Simulation summary

With HSE, we obtain for CaP (P-62m) a calculated E_gap of 1.06 eV.
Calculations on Ru3Ni3Co2Ge2Si6 (P1) with HSE yield a calculated E_gap of 0.00 eV.
With r²SCAN, we obtain for a (110) slab of PtGdSi (I41md) (5.8 Å film) a calculated E_gap of 0.00 eV.
Calculations on CoRhSrSi2 (I-4m2) with HSE yield a calculated E_gap of 0.00 eV.
Calculations on Nb3ZnIn2 (P4/mmm) with LDA yield a calculated E_gap of 0.00 eV.
Calculations on a (110) slab of ZnSc2Mg (P4mm) (4.4 Å film) with HSE yield a calculated E_gap of 0.00 eV.
With HSE, we obtain for a (010) slab of AlIn4P2As3 (Cm) (4.2 Å film) a calculated E_gap of 2.40 eV.
Calculations on a (100) slab of NiRuTi2Ge2 (Pmn21) (3.8 Å film) with HSE03 yield a calculated E_gap of 0.00 eV.
Calculations on a (110) slab of Sr2OTe (Cmcm) (8.1 Å film) with HISS+SOC yield a calculated E_gap of 3.03 eV.
With r2SCAN+rVV10, we obtain for the (10-10) surface of Hf2Mn3Ga (P63/mmc) (12.7 Å film) a calculated E_gap of 0.00 eV.
Calculations on a (110) slab of GaAgPtMg (F-43m) (11.1 Å film) with r²SCAN yield a calculated E_gap of 0.00 eV.
Calculations on SnZnNb4C2 (P-6m2) with HSE yield a calculated E_gap of 0.00 eV.